At the ωB97M-V/SMD//B3LYP-D4 level, aqueous Si-O scission with OH⁻ as the etching species (SiF3-OSi(OH)3 cluster for SiO2) (1 extra explicit H2O, 1 M etchant, associative mechanism) (remark: this method missed its lab check; with so few waters the barrier may be far off) shows a ΔG‡ at 25 °C (maximum rise in G from the reactants or any prior minimum) of 88.6 kJ/mol and a common logarithm of the transition-state theory (TST) rate per bond per second in 1 molar etchant at 25 °C of -2.7.

At the r²SCAN-D4/SMD//B3LYP-D4 level, the aqueous oxidation of the Si-Ge bond of Si(OH)2-Ge on an edge of a ten-atom cage cut from silicon and capped with H, as on a (100) face, with Si elsewhere (a cluster model of SiGe) by HO2⁻ (3 further explicit waters, etchant at 1 mol/L, multistep oxidation) (remark: this method missed its lab check; ωB97M-V's barriers for Ge and SiGe are far above those from measured etch rates) shows a ΔG‡ at 25 °C (maximum rise in G from the reactants or any prior minimum) of 42.5 kJ/mol and a common logarithm of the transition-state theory (TST) rate per bond per second in 1 molar etchant at 25 °C of 5.3.

At the r²SCAN-D4/SMD//B3LYP-D4 level, F⁻-mediated scission, with NH4⁺ present, of the Ge-Ge σ bond in GeH(GeH3)2-GeH3 in water (cluster model of germanium) (3 more explicit waters, c(etchant) = 1 mol/L, etchant preassembled, direct reaction with no adduct, alternative to the lowest route found) (remark: this method missed its lab check; a structure keeps a stray imaginary mode; ωB97M-V's barriers for Ge and SiGe are far above those from measured etch rates) shows a ΔG‡ at 25 °C (maximum rise in G from the reactants or any prior minimum) of 156.6 kJ/mol.

According to ωB97M-V/SMD//B3LYP-D4, the aqueous cleavage of the Si-O bond of Si(OSiH3)(OH)2-OSiH3 (a cluster model of SiO2) by HF2⁻ (4 further explicit waters, etchant at 1 mol/L, associative path) (remark: this method missed its lab check) has a ΔG‡ at 25 °C (maximum rise in G from the reactants or any prior minimum) of 42.5 kJ/mol, a common logarithm of the transition-state theory (TST) rate per bond per second in 1 molar etchant at 25 °C of 5.3 and a common logarithm of the per-bond second-order rate constant k2 in L mol⁻¹ s⁻¹ (Eyring theory, 25 °C, infinite dilution) of 5.3.

At the ωB97M-V/C-PCM//B3LYP-D4 level, Ge–Si bond oxidation in Ge(SiH3)2(OH)-SiH3 (SiGe cluster model) by aqueous H2O2 (with 3 extra water molecules treated explicitly, 1 mol L⁻¹ etchant, oxidation via a multistep mechanism) (remark: this method missed its lab check; ωB97M-V's barriers for Ge and SiGe are far above those from measured etch rates) shows a ΔG‡ at 25 °C (maximum rise in G from the reactants or any prior minimum) of 85.2 kJ/mol and a common logarithm of the transition-state theory (TST) rate per bond per second in 1 molar etchant at 25 °C of -2.1.

According to ωB97M-V/C-PCM//B3LYP-D4, the aqueous cleavage of the Si-Cl bond of Si(SiH3)3-Cl (a cluster model of silicon after a halogen's etch) by water (1 further explicit water, in pure water, direct path with no adduct) (remark: this method missed its lab check; rough, as its top isn't a saddle; a lower path may exist) has a ΔG‡ at 25 °C (maximum rise in G from the reactants or any prior minimum) of 82.7 kJ/mol and a lg(k/s⁻¹) per bond from Eyring theory in pure H2O at 25 °C of -1.7.

According to ωB97M-V/C-PCM//B3LYP-D4, Ge–Ge bond rupture on NH2O⁻ attack in aqueous medium (germanium represented by the cluster Ge(GeH3)2(OH)–GeH3) (associative pathway, 3 additional explicit waters, etchant concentration 1 mol/L) (remark: this method missed its lab check; ωB97M-V's barriers for Ge and SiGe are far above those from measured etch rates) has a ΔG‡ at 25 °C (maximum rise in G from the reactants or any prior minimum) of 70.2 kJ/mol and a common logarithm of the transition-state theory (TST) rate per bond per second in 1 molar etchant at 25 °C of 0.5.

According to ωB97M-V/C-PCM//B3LYP-D4, the aqueous cleavage of the Mo-O bond of MoO2(OH)-OMoO2OH (a cluster model of MoO3) by HF2⁻ (3 further explicit waters, etchant at 1 mol/L, an alternative to the lowest path found, a path on which the metal first binds the new group) (remark: this method missed its lab check; the metal has fewer neighbors than in many solids, so may react far more easily than its film; the metal may hold too few waters; ωB97M-V's barriers on metals are below measured ones; forms with a further bridge, which can be much lower, were left out) has a ΔG‡ at 25 °C (maximum rise in G from the reactants or any prior minimum) of 45.5 kJ/mol.

According to LC-ωPBE-D3(BJ)/SMD//B3LYP-D4, Si–Si bond scission by aqueous HF2⁻ in Si(OH)3-Si(SiH3)2GeH3 (SiGe cluster model) (associative pathway, 3 additional explicit waters, etchant concentration 1 mol/L) (remark: this method missed its lab check) has a ΔG‡ at 25 °C (maximum rise in G from the reactants or any prior minimum) of 49.3 kJ/mol and a common logarithm of the transition-state theory (TST) rate per bond per second in 1 molar etchant at 25 °C of 4.2.

According to ωB97M-V/SMD//B3LYP-D4, Si–Si bond rupture on H₂O attack in aqueous medium (silicon represented by the cluster SiH2(SiH3)–SiH3) (pure water, 6 explicit water molecules added, direct reaction, no adduct formed) (remark: this method missed its lab check) has a ΔG‡ at 25 °C (maximum rise in G from the reactants or any prior minimum) of 119.4 kJ/mol and a lg(k/s⁻¹) per bond from Eyring theory in pure H2O at 25 °C of -8.1.

According to PBE0-D3(BJ)/SMD//B3LYP-D4, the oxidative attack of aqueous ClO⁻ on the Si–Ge bond of the SiH(OH)2–GeH3 cluster model of SiGe (3 additional explicit water molecules, 1 M etchant, single-step oxidation, alternative to the lowest pathway found) (remark: this method missed its lab check; only the oxidant's O transfer was searched, and its Cl transfer may be much faster; ωB97M-V's barriers for Ge and SiGe are far above those from measured etch rates) has a ΔG‡ at 25 °C (maximum rise in G from the reactants or any prior minimum) of 40.5 kJ/mol.

According to PBE0-D3(BJ)/SMD//B3LYP-D4, the rupture of the Si–N linkage upon HF2⁻ attack on Si(OH)3–NHSiH3 (a molecular model of silicon nitride) in aqueous media (associative alternative to the lowest reaction path identified, at 1 M etchant with 6 more explicit waters) (remark: this method missed its lab check; ωB97M-V's Si-N barriers are far below those from measured etch rates) has a ΔG‡ at 25 °C (maximum rise in G from the reactants or any prior minimum) of 56.3 kJ/mol.

According to PBE0-D3(BJ)/SMD//B3LYP-D4, the aqueous cleavage of the Zr-O bond of Zr(OH)F2-OZr(OH)3 (a cluster model of ZrO2) by HF2⁻ (3 further explicit waters, etchant at 1 mol/L, an alternative to the lowest path found, a path on which the metal first binds the new group) (remark: this method missed its lab check; the metal has fewer neighbors than in many solids, so may react far more easily than its film; the metal may hold too few waters; ωB97M-V's barriers on metals are below measured ones; forms with a further bridge, which can be much lower, were left out) has a ΔG‡ at 25 °C (maximum rise in G from the reactants or any prior minimum) of 46.3 kJ/mol.

At the LC-ωPBE-D3(BJ)/SMD//B3LYP-D4 level, Si–N bond cleavage in SiF3-NHCH3 (a cluster model of SiCN) by HF in aqueous solution (associative alternative to the lowest reaction path identified, at 1 M etchant with 3 more explicit waters) (remark: this method missed its lab check; rough, as a constrained structure stands in for a saddle; ωB97M-V's Si-N barriers are far below those from measured etch rates) shows a ΔG‡ at 25 °C (maximum rise in G from the reactants or any prior minimum) of 81.1 kJ/mol.

According to ωB97M-V/SMD//B3LYP-D4, the Zr-O bond-breaking step in wet etching of ZrO2 (modeled by the Zr(OH)3-OZr(OH)3 cluster) by liquid water (neat H₂O, hydrolytic route, 3 added explicit H₂O) (remark: this method missed its lab check; the metal has fewer neighbors than in many solids, so may react far more easily than its film; the metal may hold too few waters; ωB97M-V's barriers on metals are below measured ones; forms with a further bridge, which can be much lower, were left out) has a ΔG‡ at 25 °C (maximum rise in G from the reactants or any prior minimum) of 52.9 kJ/mol and a lg(k/s⁻¹) per bond from Eyring theory in pure H2O at 25 °C of 3.5.

At the PBE0-D3(BJ)/SMD//B3LYP-D4 level, Si–Si bond rupture on H₂O attack in aqueous medium (silicon represented by the cluster Si(OH)3–Si(SiH3)3) (associative mechanism in pure water, 3 extra explicit H2O, alternative to the lowest-energy path found) (remark: this method missed its lab check) shows a ΔG‡ at 25 °C (maximum rise in G from the reactants or any prior minimum) of 73.9 kJ/mol.

According to LC-ωPBE-D3(BJ)/SMD//B3LYP-D4, the aqueous cleavage of the Ge-O bond of GeH2(SiH3)-OH (a cluster model of SiGe) by water (3 further explicit waters, in pure water, associative path) (remark: this method missed its lab check) has a ΔG‡ at 25 °C (maximum rise in G from the reactants or any prior minimum) of 104.0 kJ/mol and a lg(k/s⁻¹) per bond from Eyring theory in pure H2O at 25 °C of -5.4.

At the r²SCAN-D4/SMD//B3LYP-D4 level, the aqueous-phase hydrolysis of the Nb-O linkage by H3O⁺ in the NbO(OH)2-ONbO(OH)2 cluster representing Nb2O5 (hydrolysis in 1 M etchant with 3 extra explicit solvent waters) (remark: this method missed its lab check; the metal has fewer neighbors than in many solids, so may react far more easily than its film; the metal may hold too few waters; ωB97M-V's barriers on metals are below measured ones; forms with a further bridge, which can be much lower, were left out) shows a ΔG‡ at 25 °C (maximum rise in G from the reactants or any prior minimum) of 28.6 kJ/mol and a common logarithm of the transition-state theory (TST) rate per bond per second in 1 molar etchant at 25 °C of 7.8.

According to ωB97M-V/SMD//B3LYP-D4, the aqueous-phase hydrolysis of the Ga-O linkage by H3O⁺ in the Ga(OH)F(H2O)-OGa(OH)2(H2O) cluster representing Ga2O3 (hydrolysis in 1 M etchant with 3 extra explicit solvent waters) (remark: this method missed its lab check; the metal has fewer neighbors than in many solids, so may react far more easily than its film; the metal may hold too few waters; ωB97M-V's barriers on metals are below measured ones; forms with a further bridge, which can be much lower, were left out) has a ΔG‡ at 25 °C (maximum rise in G from the reactants or any prior minimum) of 54.6 kJ/mol and a common logarithm of the transition-state theory (TST) rate per bond per second in 1 molar etchant at 25 °C of 3.2.

At the ωB97M-V/SMD//B3LYP-D4 level, Ge–Si bond cleavage in GeH2F-SiH3 (a cluster model of SiGe) by HF in aqueous solution (reactants plus 3 explicit H2O, etchant conc. 1 M, direct non-adduct route) (remark: this method missed its lab check; ωB97M-V's barriers for Ge and SiGe are far above those from measured etch rates) shows a ΔG‡ at 25 °C (maximum rise in G from the reactants or any prior minimum) of 159.3 kJ/mol, a common logarithm of the transition-state theory (TST) rate per bond per second in 1 molar etchant at 25 °C of -15.1 and a common logarithm of the per-bond second-order rate constant k2 in L mol⁻¹ s⁻¹ (Eyring theory, 25 °C, infinite dilution) of -15.1.

At the r²SCAN-D4/SMD//B3LYP-D4 level, the aqueous cleavage of the Ga-O bond of Ga(OH)2(H2O)-OSi(OH)3 (a cluster model of a silicate of Ga) by acid hydrolysis with H3O⁺ (hydrolysis in 1 M etchant with 3 extra explicit solvent waters) (remark: this method missed its lab check; the metal has fewer neighbors than in many solids, so may react far more easily than its film; the metal may hold too few waters; ωB97M-V's barriers on metals are below measured ones; forms with a further bridge, which can be much lower, were left out) shows a ΔG‡ at 25 °C (maximum rise in G from the reactants or any prior minimum) of 30.5 kJ/mol and a common logarithm of the transition-state theory (TST) rate per bond per second in 1 molar etchant at 25 °C of 7.4.

At the r²SCAN-D4/SMD//B3LYP-D4 level, the aqueous cleavage of the Si-Si bond of SiH(NH2)2-SiH3 (a cluster model of silicon-rich nitride) by F⁻ (associative pathway, 3 additional explicit waters, etchant concentration 1 mol/L) (remark: this method missed its lab check) shows a ΔG‡ at 25 °C (maximum rise in G from the reactants or any prior minimum) of 50.7 kJ/mol and a common logarithm of the transition-state theory (TST) rate per bond per second in 1 molar etchant at 25 °C of 3.9.

At the LC-ωPBE-D3(BJ)/SMD//B3LYP-D4 level, the silicon nitride wet-etch step in which water, aided by NH3, cleaves the Si-N bond of the model cluster Si(OH)2F-NHSiH3 in aqueous solution (associative pathway, 3 additional explicit waters, etchant concentration 1 mol/L) (remark: this method missed its lab check; ωB97M-V's Si-N barriers are far below those from measured etch rates) shows a ΔG‡ at 25 °C (maximum rise in G from the reactants or any prior minimum) of 40.9 kJ/mol and a common logarithm of the transition-state theory (TST) rate per bond per second in 1 molar etchant at 25 °C of 5.6.

At the r²SCAN-D4/SMD//B3LYP-D4 level, the oxidation of the Ge–Ge bond in the germanium cluster model GeH2(OH)–GeH3 by ClO⁻ in aqueous solution (with 3 extra water molecules treated explicitly, 1 mol L⁻¹ etchant, oxidation via a multistep mechanism) (remark: this method missed its lab check; only the oxidant's O transfer was searched, and its Cl transfer may be much faster; ωB97M-V's barriers for Ge and SiGe are far above those from measured etch rates) shows a ΔG‡ at 25 °C (maximum rise in G from the reactants or any prior minimum) of 50.9 kJ/mol and a common logarithm of the transition-state theory (TST) rate per bond per second in 1 molar etchant at 25 °C of 3.9.